According to LDA, an atomically thin sheet of Al2 Ge1 I2 (bilayer, parallel stacking, I over I) has a density of states within about 0.2 eV of the Fermi level of 0.221 states/eV per atom and a binding energy of the two layers of 0.079 J/m².